{"formula": "As2BaIn2", "sg": "#166", "xc": "r2SCAN+rVV10", "electron occupation of the 5p subshell per barium atom": 6.0, "DOS-weighted average of E − EF over occupied Ba 5p states [eV]": -14.11, "electron occupation of the 5s subshell per indium atom": 1.1, "DOS-weighted average of E − EF over occupied In 5s states [eV]": -6.15, "electron occupation of the 5p subshell per indium atom": 1.8, "electron occupation of the 4s subshell per arsenic atom": 1.6}
{"formula": "O7RaRb2U2", "sg": "#139", "xc": "r2SCAN+U", "electron occupation of the 2p subshell per oxygen atom": 4.8, "DOS-weighted average of E − E_VBM over occupied O 2p states [eV]": -2.75}
{"formula": "Br2I4Tl2Zr", "sg": "#12", "xc": "r2SCAN+rVV10", "electron occupation of the 6s subshell per thallium atom": 2.0, "DOS-weighted average of E − E_VBM over occupied Tl 6s states [eV]": -4.07, "electron occupation of the 6p subshell per thallium atom": 0.8, "electron occupation of the 4d subshell per zirconium atom": 2.6, "electron occupation of the 5p subshell per iodine atom": 5.2, "DOS-weighted average of E − E_VBM over occupied I 5p states [eV]": -1.44}
{"formula": "BNb4Se5", "sg": "#12", "xc": "r²SCAN", "electron occupation of the 4d subshell per niobium atom": 4.0, "DOS-weighted average of E − EF over occupied Nb 4d states [eV]": -3.24, "electron occupation of the 2p subshell per boron atom": 2.5, "DOS-weighted average of E − EF over occupied B 2p states [eV]": -3.41, "electron occupation of the 4p subshell per selenium atom": 4.4, "DOS-weighted average of E − EF over occupied Se 4p states [eV]": -3.44}
{"formula": "Cr2F7In2", "sg": "#65", "xc": "r2SCAN+U", "electron occupation of the 2p subshell per fluorine atom": 5.6, "DOS-weighted average of E − EF over occupied F 2p states [eV]": -6.74}
{"formula": "CdO8RbS2", "sg": "#147", "xc": "r²SCAN", "electron occupation of the 2p subshell per oxygen atom": 4.9, "DOS-weighted average of E − EF over occupied O 2p states [eV]": -2.73}
{"formula": "Ca2NiO6Pt", "sg": "#12", "xc": "r2SCAN+U", "electron occupation of the 3d subshell per nickel atom": 8.1, "DOS-weighted average of E − EF over occupied Ni 3d states [eV]": -3.06, "electron occupation of the 5d subshell per platinum atom": 7.2, "DOS-weighted average of E − EF over occupied Pt 5d states [eV]": -5.11, "electron occupation of the 2p subshell per oxygen atom": 5.1, "DOS-weighted average of E − EF over occupied O 2p states [eV]": -2.78}
{"formula": "Co5Pt6W", "sg": "#65", "xc": "r²SCAN", "electron occupation of the 5d subshell per tungsten atom": 4.9, "DOS-weighted average of E − EF over occupied W 5d states [eV]": -3.87, "electron occupation of the 3d subshell per cobalt atom": 7.6, "DOS-weighted average of E − EF over occupied Co 3d states [eV]": -2.67, "electron occupation of the 5d subshell per platinum atom": 8.9, "DOS-weighted average of E − EF over occupied Pt 5d states [eV]": -4.12}
{"formula": "Br8PbTl2U", "sg": "#2", "xc": "r2SCAN+U", "electron occupation of the 6s subshell per thallium atom": 2.0, "DOS-weighted average of E − E_VBM over occupied Tl 6s states [eV]": -3.40, "electron occupation of the 6p subshell per thallium atom": 0.8, "electron occupation of the 6s subshell per lead atom": 2.0, "DOS-weighted average of E − E_VBM over occupied Pb 6s states [eV]": -6.60, "electron occupation of the 6p subshell per lead atom": 1.3}
{"formula": "Be12W", "sg": "#139", "xc": "r²SCAN", "electron occupation of the 5d subshell per tungsten atom": 4.9, "DOS-weighted average of E − EF over occupied W 5d states [eV]": -2.92}
{"formula": "Hg4I", "sg": "#12", "xc": "r2SCAN+rVV10", "electron occupation of the 5d subshell per mercury atom": 10, "DOS-weighted average of E − EF over occupied Hg 5d states [eV]": -6.71, "electron occupation of the 5p subshell per iodine atom": 5.6, "DOS-weighted average of E − EF over occupied I 5p states [eV]": -2.39}
{"formula": "SbSn3Te2", "sg": "#107", "xc": "r2SCAN+rVV10", "electron occupation of the 5s subshell per tin atom": 1.8, "DOS-weighted average of E − EF over occupied Sn 5s states [eV]": -6.50, "electron occupation of the 5p subshell per tin atom": 2.1, "electron occupation of the 5s subshell per antimony atom": 1.7, "DOS-weighted average of E − EF over occupied Sb 5s states [eV]": -9.18, "electron occupation of the 5p subshell per antimony atom": 3.4}
{"formula": "Ba8Bi5As", "sg": "I-4", "xc": "r2SCAN+rVV10", "electron occupation of the 4s subshell per arsenic atom": 1.8, "DOS-weighted average of E − EF over occupied As 4s states [eV]": -8.79, "electron occupation of the 4p subshell per arsenic atom": 4.9, "DOS-weighted average of E − EF over occupied As 4p states [eV]": -0.79}
{"formula": "CuMgZr2", "sg": "#99", "xc": "r²SCAN", "electron occupation of the 4d subshell per zirconium atom": 3.2, "DOS-weighted average of E − EF over occupied Zr 4d states [eV]": -1.57, "electron occupation of the 3d subshell per copper atom": 9.7, "DOS-weighted average of E − EF over occupied Cu 3d states [eV]": -3.32}
{"formula": "Ag4InSc", "sg": "#191", "xc": "r²SCAN", "electron occupation of the 3d subshell per scandium atom": 1.8, "DOS-weighted average of E − EF over occupied Sc 3d states [eV]": -1.79, "electron occupation of the 4d subshell per silver atom": 9.8, "DOS-weighted average of E − EF over occupied Ag 4d states [eV]": -4.95, "electron occupation of the 5s subshell per indium atom": 1.4, "DOS-weighted average of E − EF over occupied In 5s states [eV]": -5.62}
{"formula": "YPd5Si2", "sg": "Immm", "xc": "r²SCAN", "electron occupation of the 4d subshell per yttrium atom": 1.9, "DOS-weighted average of E − EF over occupied Y 4d states [eV]": -2.71, "electron occupation of the 4d subshell per palladium atom": 9.3, "DOS-weighted average of E − EF over occupied Pd 4d states [eV]": -3.68, "electron occupation of the 3p subshell per silicon atom": 2.8, "DOS-weighted average of E − EF over occupied Si 3p states [eV]": -4.29}
{"formula": "Cl5FrTl4", "sg": "#71", "xc": "r2SCAN+rVV10", "electron occupation of the 6s subshell per thallium atom": 1.9, "DOS-weighted average of E − E_VBM over occupied Tl 6s states [eV]": -3.48, "electron occupation of the 6p subshell per thallium atom": 0.7, "electron occupation of the 3p subshell per chlorine atom": 5.5, "DOS-weighted average of E − E_VBM over occupied Cl 3p states [eV]": -1.92}
{"formula": "CuIrMg", "sg": "#74", "xc": "r²SCAN", "electron occupation of the 5d subshell per iridium atom": 8.4, "DOS-weighted average of E − EF over occupied Ir 5d states [eV]": -2.93, "electron occupation of the 3d subshell per copper atom": 9.7, "DOS-weighted average of E − EF over occupied Cu 3d states [eV]": -3.13}
{"formula": "InMnS3Y", "sg": "#62", "xc": "r2SCAN+rVV10", "electron occupation of the 4d subshell per yttrium atom": 1.8, "electron occupation of the 3d subshell per manganese atom": 5.3, "DOS-weighted average of E − E_VBM over occupied Mn 3d states [eV]": -3.01, "electron occupation of the 5s subshell per indium atom": 1.8, "DOS-weighted average of E − E_VBM over occupied In 5s states [eV]": -2.96, "electron occupation of the 5p subshell per indium atom": 1.0}
{"formula": "C3H7N5O6", "sg": "P-1", "xc": "r2SCAN+rVV10", "electron occupation of the 2p subshell per carbon atom": 1.8, "DOS-weighted average of E − E_VBM over occupied C 2p states [eV]": -6.09, "electron occupation of the 1s subshell per hydrogen atom": 0.4, "DOS-weighted average of E − E_VBM over occupied H 1s states [eV]": -8.02, "electron occupation of the 2p subshell per oxygen atom": 4.6, "DOS-weighted average of E − E_VBM over occupied O 2p states [eV]": -3.49}
{"formula": "Mg3Pd2Pt", "sg": "P-3m1", "xc": "r²SCAN", "electron occupation of the 4d subshell per palladium atom": 9.6, "DOS-weighted average of E − EF over occupied Pd 4d states [eV]": -3.25, "electron occupation of the 5d subshell per platinum atom": 9.4, "DOS-weighted average of E − EF over occupied Pt 5d states [eV]": -3.38}
{"formula": "MoSe2Te6W3", "sg": "#187", "xc": "r2SCAN+rVV10", "electron occupation of the 5p subshell per tellurium atom": 4.1, "DOS-weighted average of E − E_VBM over occupied Te 5p states [eV]": -3.25, "electron occupation of the 4p subshell per selenium atom": 4.3, "DOS-weighted average of E − E_VBM over occupied Se 4p states [eV]": -4.01}
{"formula": "Ge2MgO6Sr", "sg": "#15", "xc": "r²SCAN", "electron occupation of the 4s subshell per germanium atom": 0.5, "DOS-weighted average of E − E_VBM over occupied Ge 4s states [eV]": -6.97, "electron occupation of the 4p subshell per germanium atom": 1.0, "DOS-weighted average of E − E_VBM over occupied Ge 4p states [eV]": -3.80, "electron occupation of the 2p subshell per oxygen atom": 5.2, "DOS-weighted average of E − E_VBM over occupied O 2p states [eV]": -2.05}
{"formula": "HfMoTa2", "sg": "#71", "xc": "r²SCAN", "electron occupation of the 5d subshell per hafnium atom": 3.0, "DOS-weighted average of E − EF over occupied Hf 5d states [eV]": -1.81, "electron occupation of the 5d subshell per tantalum atom": 4.0, "DOS-weighted average of E − EF over occupied Ta 5d states [eV]": -1.79, "electron occupation of the 4d subshell per molybdenum atom": 5.4, "DOS-weighted average of E − EF over occupied Mo 4d states [eV]": -1.80}